HISS run on m-HfO₂, molybdenum interstitial, total spin moment of 2 μB in the +4 charge state and 1 μB in the +3 charge state (remark: the spin is unsure; an unsure charge correction; such values missed their lab check) finished: relaxation energy (charge +4, from the geometry of charge +3) = 0.91 eV, Huang Rhys factor (charge +4, from the geometry of charge +3) = 20, effective phonon energy (charge +4, along the +4/+3 configuration coordinate) = 37 meV, relaxation energy (charge +3, from the geometry of charge +4) = 0.92 eV, Huang Rhys factor (charge +3, from the geometry of charge +4) = 21, effective phonon energy (charge +3, along the +4/+3 configuration coordinate) = 37 meV
HSE06 run on an O vacancy in amorphous In-Ga-Zn oxide (In:Ga:Zn = 3:1:2), 168-atom sample no. 5, Fermi level at the conduction band minimum, against ½O2 (remark: a learned potential made the glass; not checked against measurements; the highest saddle's energy is only estimated) finished: lowest formation energy plus long-range migration barrier (charge +2) = 2.96 eV
r²SCAN+rVV10 run on S-substitutional Mn in freestanding ML 2H-WS₂ (remark: a lower bound, as the guest's own compounds aren't counted; not checked against measurements) finished: formation energy when neutral (W-rich, with Mn from α-Mn) = 1.94 eV, formation energy when neutral (S-rich, with Mn from α-Mn) = 3.22 eV
DD-PBE0 run on chlorine substituting for oxygen in amorphous indium zinc oxide with In:Zn = 1:2, O site, d(O–Zn) = 1.92, 1.99, 2.08 Å and d(O–In) = 2.10 Å in the defect-free cell (remark: a learned potential made the glass; not checked against measurements; one site in one model) finished: reaction energy of filling the O vacancy (negative if favourable) (from ½Cl2, charge 0 when empty and +1 when filled, Fermi level at the conduction band minimum) = -1.10 eV, reaction energy of filling the O vacancy (negative if favourable) (from ½Cl2, charge +2 when empty and +1 when filled, Fermi level at the conduction band minimum) = -1.38 eV
HSE06 on r²SCAN geometries run on amorphous In-Ga-Zn oxide (In:Ga:Zn = 2:1:1), Zn atom (neighbours O at 1.92, 1.94 and 2.22 Å; H at 1.62 Å; nearest metal Ga at 3.29 Å; 1.62 Å from the defect) at interstitial H (charge -1; as H on metal; nearest metals Zn at 1.6 Å, Ga at 1.8 Å, In at 3.0 Å, In at 3.2 Å and Zn at 3.3 Å) (remark: such values missed their lab check; a learned potential made the glass; usually not the lowest form at this charge) finished: quadrupole coupling C_Q of ⁶⁷Zn = 31.6 MHz, field-gradient asymmetry η = 0.51
r²SCAN+rVV10//rev-vdW-DF2 run on elementary step CH₃C(CH₂)CH₃* → CH₃C(CH₂)CH₂* + H* at the N/Ti-terminated (100) surface of TiN (remark: the same calculation in rev-vdW-DF2 missed its lab check) finished: activation barrier from the adsorbed reactant = 1.14 eV, energy of the transition state relative to the gas-phase reactant = 0.35 eV
r²SCAN run on the Σ59 (7-13)[11-2] symmetric tilt grain boundary in fcc Ag (remark: not checked against measurements) finished: work of separation = 1.62 J/m²
RPBE run on intermetallic Al₂Ti (Cmmm), V_Al-V_Ti divacancy, a < b setting (remark: the same calculation in r2SCAN missed its lab check on diffusion in compounds; a lower path may exist) finished: activation energy of diffusion, formation plus migration (along c, stoichiometric crystal at 300 °C) = 4.31 eV
PBE0-D3(BJ) run on gaseous Ga(NH2)(NMe2)2 finished: dipole moment = 0.68 D, HOMO energy = -5.73 eV, calculated HOMO-LUMO gap = 5.33 eV, zero-point energy = 496.4 kJ/mol, standard entropy at 298 K = 462 J/(mol K), harmonic wavenumber of the strongest infrared band = 2964 cm-1
PBEsol on r²SCAN+rVV10 geometries run on Er_Al at the 180° (101̄0) domain wall in wurtzite AlN, IDB*-type inversion domain wall (zigzag), defect in the 0 charge state, areal defect density 1/93 Å⁻² (remark: not checked against measurements) finished: binding energy to the wall (positive if they attract) = 0.049 eV, size of its energy difference between the two domains = 0.000 eV
HSE06 ΔSCF on r²SCAN+rVV10 geometries run on bare α-Al2O3(0001), surface O atom (bonded to 3 Al, and to Al of the adsorbate; level with the adsorbate-free surface's top heavy atom; one of 3 alike) beside reacted AlEt3 (split into C2H5Al (on O) and 2 × C2H5 (on Al)), coverage 0.73 per nm² (remark: its lab check passed, but had no case like this; other products may be lower) finished: core-level O 1s binding energy (from the vacuum level of the adsorbate-free surface, calibrated to one measured line) = 535.96 eV, core-level O 1s binding-energy shift (relative to the substrate's own line) = 0.72 eV
harmonic transition-state theory on RPBE//rev-vdW-DF2 run on cyclo[C(CH₃)(SiI₃)CHCHCHCH]* → MeCp* + SiI₃* on Si-terminated PtSi(011) (b < a < c) (remark: a pose with a barely broken bond is lower) finished: log10 of the backward rate constant in s⁻¹ (300 °C, per site at unit coverages) = -2.2
PBEsol on HSE06 geometries run on β-Si₃N₄, sulfur-for-nitrogen substitution, charge -2, spin 1/2, on the N site with 3 Si at a mean 1.74 Å, about C1 symmetry, nucleus: Si with 3 N at 1.80 to 1.87 Å, 1 S at 2.22 Å and 1 Si at 2.44 Å, 2.87 Å from the atom with the most spin (remark: this charge is never the stable one; the isotropic part lacks core polarization) finished: isotropic ²⁹Si hyperfine coupling a = -80.2 MHz, axial ²⁹Si hyperfine coupling b (A∥ = a + 2b) = -9.41 MHz
r²SCAN run on W-doped InGaZnO₄ (R3m, 25% of Ga sites substituted, 3.1×10²¹ cm⁻³), crystalline, separate Ga and Zn layers, periodic dopants (q = 0, site sym. m), undoped r2SCAN cell, w/o SOC (remark: not checked against measurements; another form is close in energy, and other methods may prefer it; its carriers are neither clearly free nor bound) finished: mean energy of the third-lowest majority-spin W d level in the conduction band (above the valence band edge) = 3.74 eV, bottom of the third-lowest majority-spin W d level in the conduction band (above the valence band edge) = 3.18 eV, top of the third-lowest majority-spin W d level in the conduction band (above the valence band edge) = 4.10 eV, filling of the third-lowest majority-spin W d level in the conduction band = 1.0 %, share on W of the third-lowest majority-spin W d level in the conduction band = 59 %
HSE06 on r²SCAN geometries run on amorphous 1:4:1 indium-gallium-zinc oxide, O atom (bonded to 4 Ga; 2.56 Å from the defect) at an O vacancy (charge +2; the missing O was bonded to 1 In and 2 Ga; nearest metals Ga at 2.1 Å, Ga at 2.3 Å, Ga at 2.5 Å, In at 2.9 Å and Ga at 2.9 Å) (remark: such values missed their lab check; a learned potential made the glass) finished: quadrupole coupling C_Q of ¹⁷O = -2.21 MHz
r²SCAN+rVV10 run on La-doped tetragonal (P42/nmc) Hf₀.₅Zr₀.₅O₂ with La on 6.25% of cation sites and compensating vacancies on 1.56% of O sites, epitaxial constraint: polar phase (001), biaxial strain -1%, orientation of lowest energy for this phase, 1 SQS, Hf₁₅Zr₁₅La₂O₆₃ finished: effective coordination number of La = 7.2, mean bond length of La = 2.415 Å, effective coordination number of Hf = 6.4, mean bond length of Hf = 2.120 Å, effective coordination number of Zr = 6.7, mean bond length of Zr = 2.149 Å
LAK on r²SCAN geometries run on amorphous InGaZnO4, Ga atom (bonded to 4 O; 3.29 Å from the defect) at an O vacancy holding one H (charge -1; as H on metal; the missing O was bonded to 1 In, 1 Ga and 1 Zn; nearest metals In at 1.6 Å, Ga at 1.7 Å, Zn at 2.5 Å, Zn at 2.7 Å and Ga at 3.7 Å) (remark: such values missed their lab check; a learned potential made the glass; metals trap two of the electrons, and in HSE06 such forms are almost never as stable as charge +1) finished: quadrupole coupling C_Q of ⁷¹Ga = 9.1 MHz
r²SCAN ΔSCF on r²SCAN+rVV10 geometries run on hydroxylated α-cristobalite SiO₂(101) (single silanols, 4.9 OH/nm²), C atom (in C3H9AlNO; bonded to 3 H and C; one of 2 alike) of the adsorbed product of the step O-AlMe(OiPr)* + NH3 → O-Al(NH2)(OiPr)* + CH4 (earlier: AlMe2(OiPr) monomer binds at O-H and loses Me as CH4), adsorption density 0.61 nm⁻² (remark: its lab check passed, but had no case like this; the product may have lower forms) finished: core-level C 1s binding energy (from the vacuum level of the adsorbate-free surface, calibrated to one measured line) = 290.06 eV
transition-state theory on HSE06-D3(BJ)//r²SCAN+rVV10 run on Ge(100)-(2×1):Cl with one Cl on each dimer atom, etch step H(g) → H (on its neighbour Ge), with the surface's Ge-Ge parted (the first reaction of H• near the Ge-Ge back bond of (*Ge)2(*GeCl)GeCl), surface unit cell of 1.28 nm² (remark: this method missed its lab check on barriers; a lower path may exist; another bond may react more easily; semilocal DFT tends to lower or remove radicals' barriers; the saddle may be that of another motion) finished: log10 of the rate of crossing the barrier in s⁻¹ (from the gas at 1 Torr, per free site, 25 °C) = 5.1, log10 of the rate of crossing the barrier in s⁻¹ (from the gas at 1 Torr, per free site, 250 °C) = 5.3, log10 of the rate of crossing the barrier in s⁻¹ (from the gas at 1 Torr, per free site, 600 °C) = 5.4
HSE06 on r²SCAN+rVV10 geometries run on P_N at the 180° (213̄0) domain wall in wurtzite AlN, IDB* with kinks 2.5 u.c. apart, migration step = shift of the existing kinks, q = 0, A_wall = 82 Å² per defect (remark: not checked against measurements; a deeper place may be missing) finished: binding energy to the wall (positive if they attract) = 0.055 eV
optB88-vdW//rev-vdW-DF2 run on CN on Al₃Sc(111) with mixed Al/Sc termination, 1.16 nm² surface supercell (remark: not checked against measurements; the surface itself rearranges) finished: mean formation energy per adsorbate (0.9 per nm², against CH4(g), NH3(g) and H2(g)) = 1.64 eV, mean formation energy per adsorbate (5.2 per nm², against CH4(g), NH3(g) and H2(g)) = 1.90 eV
r²SCAN+rVV10 run on hydrogenated amorphous silicon carbide (SiC:H) with 42% H (modelled as Si40C44H60), one HCl molecule, at one cell's lowest site, centred 1.76 Å from the nearest atom of the undisturbed glass, closest contact H to H 1.44 Å, at rest (remark: the glass is a bond-switching model; for the intact gas, which may also react with the glass) finished: harmonic wavenumber of the guest with the glass held still (highest mode) = 2380 cm-1, harmonic wavenumber of the guest with the glass held still (2nd highest mode) = 610 cm-1, harmonic wavenumber of the guest with the glass held still (3rd highest mode) = 460 cm-1, harmonic wavenumber of the guest with the glass held still (4th highest mode) = 190 cm-1, harmonic wavenumber of the guest with the glass held still (5th highest mode) = 150 cm-1, harmonic wavenumber of the guest with the glass held still (6th highest mode) = 100 cm-1
HSE06 ΔSCF run on SiO2 on Si(111), Si atom (bonded to 4 O at 1.60 to 1.62 Å; 4.0 Å from the defect's centre; 2.4 Å into the amorphous SiO2 from the interface) at interstitial H (charge -1; 0.6 Å into the amorphous SiO2 from the interface) in a stack (remark: atoms' shifts narrowly missed their lab check; one small model of the interface; a lower structure may be missing; the frozen core made Si's shifts 12% too large in test molecules; includes this model's interface dipole) finished: core-level Si 2p binding-energy shift (relative to the mean line inside the Si without the defect) = 2.99 eV
r²SCAN+rVV10 run on P21/c monoclinic Hf₀.₅Zr₀.₅O₂ with 12.5% Al and 6.25% Si cation-site substitution and 3.12% compensating O-site vacancies, unstressed, disorder represented by a single Hf₁₃Zr₁₃Al₄Si₂O₆₂ quasirandom cell (remark: not checked against measurements) finished: mean optical permittivity = 4.37